Computed values

amorphous indium-gallium oxide (1:2 In:Ga), O atom (bonded to 2 In and 2 Ga; 3.43 Å from the defect) at interstitial H (charge -1; as a hydroxyl; nearest metals Ga at 2.5 Å, Ga at 2.6 Å, In at 2.7 Å, In at 3.2 Å and Ga at 3.2 Å) by r2SCAN (remark: not checked against measurements; a learned potential made the glass; metals trap two of the electrons, and in HSE06 such forms are almost never as stable as charge +1; without the cell's charged background, about 0.2 eV higher per unit of positive charge; with the core hole its sign may differ) => initial-state O 1s binding-energy shift (relative to its element's mean in the defect-free film) 0.41 eV, initial-state O 1s binding-energy shift (relative to the same atom without the defect) -0.23 eV
amorphous gallium-zinc oxide (5:1 Ga:Zn), O atom (bonded to 3 Ga and 1 Zn; 2.39 Å from the defect) at an O vacancy holding one H (charge +1; as H on metal; the missing O was bonded to 3 Ga; nearest metals Ga at 1.7 Å, Ga at 2.7 Å, Ga at 2.8 Å, Ga at 3.1 Å and Ga at 3.4 Å) by r2SCAN (remark: not checked against measurements; a learned potential made the glass; without the cell's charged background, about 0.2 eV higher per unit of positive charge; with the core hole its sign may differ) => initial-state O 1s binding-energy shift (relative to its element's mean in the defect-free film) 0.04 eV, initial-state O 1s binding-energy shift (relative to the same atom without the defect) 0.10 eV
amorphous indium-gallium oxide (2:1 In:Ga), O atom (neighbours In at 2.09 Å (which has 5 O), In at 2.11 Å (6 O), In at 2.28 Å (6 O), In at 2.46 Å (6 O)), quenched structure 6, no defects by r2SCAN (remark: not checked against measurements; a learned potential made the glass) => initial-state O 1s binding-energy shift (relative to its element's mean in the defect-free film) -0.41 eV
amorphous indium-zinc oxide (1:3 In:Zn), O atom (bonded to 2 In and 2 Zn; 3.34 Å from the defect) at interstitial H (charge +1; as a hydroxyl; nearest metals Zn at 2.4 Å, In at 2.5 Å, Zn at 2.5 Å, In at 2.6 Å and Zn at 3.0 Å) by r2SCAN (remark: not checked against measurements; a learned potential made the glass; without the cell's charged background, about 0.2 eV higher per unit of positive charge; with the core hole its sign may differ) => initial-state O 1s binding-energy shift (relative to its element's mean in the defect-free film) 0.29 eV, initial-state O 1s binding-energy shift (relative to the same atom without the defect) 0.13 eV
amorphous gallium-zinc oxide (1:1 Ga:Zn), O atom (bonded to 1 Ga and 3 Zn; 3.92 Å from the defect) at an O vacancy (charge 0; the missing O was bonded to 1 Ga and 2 Zn; nearest metals Ga at 1.5 Å, Zn at 1.6 Å, Zn at 1.7 Å, Zn at 3.5 Å and Zn at 3.6 Å) by r2SCAN (remark: not checked against measurements; a learned potential made the glass; with the core hole its sign may differ) => initial-state O 1s binding-energy shift (relative to its element's mean in the defect-free film) -0.66 eV, initial-state O 1s binding-energy shift (relative to the same atom without the defect) -0.08 eV
InGaZnO4 (amorphous), O atom (bonded to 1 In and 2 Ga; 3.30 Å from the defect) at interstitial H (charge -1; as a hydroxyl; nearest metals Ga at 2.6 Å, Ga at 2.7 Å, In at 2.9 Å, Ga at 3.0 Å and Ga at 3.4 Å) by r2SCAN (remark: not checked against measurements; a learned potential made the glass; metals trap two of the electrons, and in HSE06 such forms are almost never as stable as charge +1; includes a lasting rearrangement of the glass; without the cell's charged background, about 0.2 eV higher per unit of positive charge; with the core hole its sign may differ) => initial-state O 1s binding-energy shift (relative to its element's mean in the defect-free film) 0.19 eV, initial-state O 1s binding-energy shift (relative to the same atom without the defect) 0.15 eV
amorphous gallium-zinc oxide (1:5 Ga:Zn), O atom (bonded to 1 Ga and 3 Zn; 3.50 Å from the defect) at interstitial H (charge -1; as a hydroxyl; nearest metals Zn at 2.2 Å, Zn at 2.3 Å, Zn at 2.3 Å, Zn at 2.4 Å and Zn at 2.5 Å) by r2SCAN (remark: not checked against measurements; a learned potential made the glass; it may ionize in a larger cell; metals trap two of the electrons, and in HSE06 such forms are almost never as stable as charge +1; without the cell's charged background, about 0.2 eV higher per unit of positive charge; with the core hole its sign may differ) => initial-state O 1s binding-energy shift (relative to its element's mean in the defect-free film) 0.17 eV, initial-state O 1s binding-energy shift (relative to the same atom without the defect) -0.09 eV
amorphous phase of In-Ga-Zn-O with 2:1:2 cation stoichiometry, O atom (bonded to 2 Ga and 1 Zn; 3.17 Å from the defect) at interstitial H (charge -1; as H on metal; nearest metals Zn at 1.7 Å, Ga at 2.0 Å, Zn at 2.0 Å, Ga at 3.1 Å and Zn at 3.2 Å) by r2SCAN (remark: not checked against measurements; a learned potential made the glass; usually not the lowest form at this charge; without the cell's charged background, about 0.2 eV higher per unit of positive charge; with the core hole its sign may differ) => initial-state O 1s binding-energy shift (relative to its element's mean in the defect-free film) -0.09 eV, initial-state O 1s binding-energy shift (relative to the same atom without the defect) 0.04 eV
amorphous indium-gallium oxide (1:5 In:Ga), O atom (bonded to 3 Ga; 2.98 Å from the defect) at an O vacancy (charge +2; the missing O was bonded to 2 Ga; nearest metals Ga at 2.7 Å, Ga at 2.7 Å, Ga at 2.9 Å, Ga at 2.9 Å and Ga at 3.4 Å) by r2SCAN (remark: not checked against measurements; a learned potential made the glass; includes a lasting rearrangement of the glass; without the cell's charged background, about 0.2 eV higher per unit of positive charge; with the core hole its sign may differ) => initial-state O 1s binding-energy shift (relative to its element's mean in the defect-free film) -0.11 eV, initial-state O 1s binding-energy shift (relative to the same atom without the defect) -0.41 eV
amorphous In-Ga-Zn oxide (In:Ga:Zn = 4:1:1), O atom (bonded to 3 In; 3.33 Å from the defect) at an O vacancy holding one H (charge -1; as H on metal; the missing O was bonded to 4 In; nearest metals In at 1.8 Å, In at 2.1 Å, In at 2.5 Å, In at 2.5 Å and Ga at 3.4 Å) by r2SCAN (remark: not checked against measurements; a learned potential made the glass; it may ionize in a larger cell; metals trap two of the electrons, and in HSE06 such forms are almost never as stable as charge +1; without the cell's charged background, about 0.2 eV higher per unit of positive charge; with the core hole its sign may differ) => initial-state O 1s binding-energy shift (relative to its element's mean in the defect-free film) 0.16 eV, initial-state O 1s binding-energy shift (relative to the same atom without the defect) 0.04 eV
amorphous indium-zinc oxide (1:2 In:Zn), O atom (bonded to 1 In and 3 Zn; 3.65 Å from the defect) at interstitial H (charge -1; as a hydroxyl; nearest metals Zn at 2.5 Å, Zn at 2.5 Å, In at 2.7 Å, In at 2.9 Å and Zn at 3.0 Å) by r2SCAN (remark: not checked against measurements; a learned potential made the glass; it may ionize in a larger cell; metals trap two of the electrons, and in HSE06 such forms are almost never as stable as charge +1; includes a lasting rearrangement of the glass; without the cell's charged background, about 0.2 eV higher per unit of positive charge; with the core hole its sign may differ) => initial-state O 1s binding-energy shift (relative to its element's mean in the defect-free film) -0.05 eV, initial-state O 1s binding-energy shift (relative to the same atom without the defect) -0.47 eV
amorphous indium-zinc oxide (2:1 In:Zn), O atom (bonded to 3 In; 3.92 Å from the defect) at interstitial H (charge +1; as a hydroxyl; nearest metals In at 2.6 Å, In at 2.6 Å, In at 2.9 Å, In at 3.4 Å and In at 3.5 Å) by r2SCAN (remark: not checked against measurements; a learned potential made the glass; without the cell's charged background, about 0.2 eV higher per unit of positive charge; with the core hole its sign may differ) => initial-state O 1s binding-energy shift (relative to its element's mean in the defect-free film) -0.20 eV, initial-state O 1s binding-energy shift (relative to the same atom without the defect) 0.00 eV